Computed values

When an orthorhombic CoFe(010) slab (space group Cmmm) (thickness t = 6.0 Å) is calculated with MACE-MPA-0 (machine-learned potential), the surface energy is 2.29 J/m2.